First-principles data

Q: What does DFT (r2SCAN) give for Pt3Cu2Ag (P-3m1)?
A: The interband ε2 (3 eV) is 10 and the interband ε2 (5 eV) is 5.1.

Q: What does r2SCAN+rVV10 give for BaLa₄Se₅ (#12) (remark: metallic, and in good metals electrons carry most of the heat)?
A: The bulk over shear modulus is 1.96, the longitudinal sound speed is 4.28 km/s, the transverse sound speed is 2.36 km/s, the mean sound speed is 2.63 km/s, the Debye temperature is 254 K and the minimum lattice thermal conductivity is 0.53 W/(m K).